DFT results

trigonal Sn2ZrS4Te2 in P-3m1, trigonal, P = 6 GPa by OFR2 -> density of states within about 0.2 eV of the Fermi level 0.300 states/eV per atom
PdAu8 in I4/mmm by DFT-PBEsol -> density of states within about 0.2 eV of the Fermi level 0.290 states/eV per atom
orthorhombic intermetallic Hf2Al in Cmcm, orthorhombic by DFT-HSE06 -> density of states within about 0.2 eV of the Fermi level 0.519 states/eV per atom, shear modulus (Hill average) 64.16 GPa, Young's modulus (Hill average) 161.7 GPa, Poisson's ratio (Hill average) 0.260, longitudinal speed of sound in a polycrystal 4.335 km/s, transverse speed of sound in a polycrystal 2.468 km/s
hexagonal intermetallic ZrNi2Zn3 in P6/mmm, hexagonal by DFT (LDA) (remark: doubtful: the average over energy may be far from the value at the Fermi level itself, and can even change the other way) -> density of states within about 0.2 eV of the Fermi level 0.698 states/eV per atom
B2 CoFe in Pm-3m, cubic by DFT-PBEsol -> density of states within about 0.2 eV of the Fermi level 0.784 states/eV per atom, mean Fermi velocity 3.761 10⁵ m/s, spin polarisation near the Fermi level -60.27 %, largest spin moment on one atom 2.742 μB; vs experiment: ordered moment = 3.05 μB (ordered CsCl type, for Fe, approximate)
monoclinic ordered Zn4Al0.5Ga0.5 in C2/m, monoclinic, ε_biax = -1.5% in the (001) plane by DFT (LDA) -> density of states within about 0.2 eV of the Fermi level 0.298 states/eV per atom
hexagonal hafnium telluride (HfTe) in P63/mmc, hexagonal by DFT (LDA) -> density of states within about 0.2 eV of the Fermi level 0.298 states/eV per atom
tetragonal intermetallic HfPd in P4/nmm, tetragonal, +3% equibiaxial strain in (110), other strain components zero by v2-sregTM -> density of states within about 0.2 eV of the Fermi level 0.925 states/eV per atom, mean Fermi velocity 2.288 10⁵ m/s
cubic intermetallic UNi2In in Fm-3m, cubic, ε_biax = +2.4% in the (001) plane by DFT-HSE06 (remark: doubtful: the cells may be in different spin or electronic states, so their differences needn't come from the stated change) -> density of states within about 0.2 eV of the Fermi level 0.929 states/eV per atom, mean Fermi velocity 2.857 10⁵ m/s, energy relative to the unstrained cell -14.51 meV/atom, mean in-plane stress, positive in tension 1.889 GPa
Sc2SbAs in R-3m by SCAN -> density of states within about 0.2 eV of the Fermi level 0.155 states/eV per atom, mean Fermi velocity 6.650 10⁵ m/s
tetragonal intermetallic Ti4NbCo5 in P4/mmm, tetragonal, P = 16 GPa by DFT-r2SCAN (remark: doubtful) -> density of states within about 0.2 eV of the Fermi level 0.704 states/eV per atom, largest spin moment on one atom 1.126 μB
V3MoCo3Al in P-6m2 by DFT-PBEsol -> density of states within about 0.2 eV of the Fermi level 1.091 states/eV per atom
1T-MoS2 in P-3m1, trigonal, P = 2 GPa by WC -> density of states within about 0.2 eV of the Fermi level 0.448 states/eV per atom, mean Fermi velocity 3.871 10⁵ m/s
tetragonal calcium rhodium phosphide (CaRhP) in P42/mmc, tetragonal by DFT (LDA) -> density of states within about 0.2 eV of the Fermi level 0.608 states/eV per atom
In4NAsSb2 in P3m1 by vdW-DF2 -> density of states within about 0.2 eV of the Fermi level 0.223 states/eV per atom
orthorhombic intermetallic Sc3Ga in Immm, orthorhombic by TPSS -> density of states within about 0.2 eV of the Fermi level 0.906 states/eV per atom, mean Fermi velocity 2.694 10⁵ m/s
NdCu2GeP in I4mm by HSEsol -> density of states within about 0.2 eV of the Fermi level 0.307 states/eV per atom, spin polarisation near the Fermi level 15.57 %, largest spin moment on one atom 3.054 μB
NiAu3In in I4mm, at 10 GPa by DFT-PBEsol -> density of states within about 0.2 eV of the Fermi level 0.476 states/eV per atom
triclinic intermetallic WTi2 in P-1, triclinic by DFT (LDA) -> density of states within about 0.2 eV of the Fermi level 1.327 states/eV per atom
tetragonal intermetallic IrPt4Ni3 in I4/mmm, tetragonal by BEEF-vdW -> density of states within about 0.2 eV of the Fermi level 1.616 states/eV per atom, spin polarisation near the Fermi level -41.39 %, largest spin moment on one atom 0.689 μB
ScRhPtSn in I-4m2, +3% biaxial strain in the (110) plane by DFT-PBEsol -> density of states within about 0.2 eV of the Fermi level 0.455 states/eV per atom, mean Fermi velocity 2.694 10⁵ m/s, energy relative to the unstrained cell 30.62 meV/atom, mean in-plane stress, positive in tension 9.535 GPa
trigonal PtSeTe in P3m1, trigonal by DFT (LDA) -> density of states within about 0.2 eV of the Fermi level 0.362 states/eV per atom, mean Fermi velocity 5.294 10⁵ m/s
orthorhombic platinum palladium nickel silicide (PtPd3Ni2Si3) in Amm2, orthorhombic, +1.5% equibiaxial strain in (001), other strain components zero by vdW-DF2 -> density of states within about 0.2 eV of the Fermi level 0.252 states/eV per atom
rhombohedral intermetallic IrPtNi2Al4 in R-3m, rhombohedral by DFT-HSE06 -> density of states within about 0.2 eV of the Fermi level 0.291 states/eV per atom
cubic intermetallic VRe2 in Fd-3m, cubic by DFT-r2SCAN -> density of states within about 0.2 eV of the Fermi level 0.704 states/eV per atom, spin polarisation near the Fermi level -13.88 %, largest spin moment on one atom 1.590 μB
tetragonal intermetallic TaCo3 in I4/mmm, tetragonal, in the unit cell of TaIr3 by DFT-PBEsol -> density of states within about 0.2 eV of the Fermi level 1.254 states/eV per atom, spin polarisation near the Fermi level -70.91 %, shear modulus (Hill average) 47.78 GPa, Young's modulus (Hill average) 115.1 GPa, elastic constant C11 115.4 GPa, elastic constant C12 49.52 GPa
tetragonal intermetallic LaIrAl6 in P4/mmm, tetragonal by PBEsol+SOC -> density of states within about 0.2 eV of the Fermi level 0.358 states/eV per atom
cubic intermetallic LaAu in Pm-3m, cubic by BEEF-vdW -> density of states within about 0.2 eV of the Fermi level 1.012 states/eV per atom, mean Fermi velocity 5.029 10⁵ m/s, energy relative to the Pnma structure 25.62 meV/atom
hexagonal thallium copper oxide (TlCuO2) in P63/mmc, hexagonal by r2SCAN+SOC -> density of states within about 0.2 eV of the Fermi level 0.504 states/eV per atom
Ti2Bi in I4/mmm, at 2 GPa by TM -> density of states within about 0.2 eV of the Fermi level 1.165 states/eV per atom
tetragonal praseodymium zirconium oxide (Pr2ZrO2) in I4/mmm, tetragonal by PBEsol+U+SOC (remark: doubtful: the cells may be in different spin or electronic states, so their differences needn't come from the stated change) -> density of states within about 0.2 eV of the Fermi level 1.381 states/eV per atom
tetragonal intermetallic PdAu6Sn in I4/mmm, tetragonal, in the unit cell of PdAu6Ga by LDA (VWN) -> density of states within about 0.2 eV of the Fermi level 0.249 states/eV per atom